DFT results

MgHfRh4Zn2 in No. 123
functional: PBEsol
volume per atom: 14.4 Å³/atom

SrAsH in No. 160, ε_biax = +1.5% in the (0001) plane
functional: r²SCAN
volume per atom: 22.8 Å³/atom